We ran r²SCAN on the La-Tm-Ru compound La2Tm3Ru2 (P-1) (remark: 4f moments left out) and found that its net spin moment is 0.0 μ_B/atom.

When Zn6PtO8 (zinc platinum oxide) (C2/m) is calculated with HSE06, the net spin moment is 0.0 μ_B/atom.

We ran HSE06 on orthorhombic calcium tin oxide and found that its net spin moment is 0.0 μ_B/atom.

When the Mn-Fe-Ni-Rh compound MnFeNi4Rh2 (P4mm) is calculated with r²SCAN, the net spin moment is 1.3 μ_B/atom.

We ran r²SCAN on SrCo7Si3 (P4/nmm) (remark: the magnetic order is undecided) and found that its net spin moment is 0.0 μ_B/atom.

When Rb3ScBr6 (rubidium scandium bromide) (P21/c) is calculated with r2SCAN+rVV10, the net spin moment is 0.0 μ_B/atom.

When Br1 F2 In1 (C2221) is calculated with r²SCAN, the net spin moment is 0.0 μ_B/atom.

When Nb2O5 (niobium(V) oxide) (P21212) is calculated with r²SCAN, the net spin moment is 0.0 μ_B/atom.